Computed values

| Crystal | Space group | System | Method | Result |
|---|---|---|---|---|
| MoSi7C8 | I-4m2 | Sb substitutional on Si (site 1 of 2), 1 in every 14 substituted | LDA | density of states within about 0.4 eV of the Fermi level 0.282 states/eV per atom; net spin moment of the cell 0.000 μB; largest spin moment on one atom 0.000 μB |
| Pd3Ag13 | Amm2 | Pt substituting for Ag (site 4 of 7), 1 in 26 | HSE | density of states within about 0.4 eV of the Fermi level 0.211 states/eV per atom |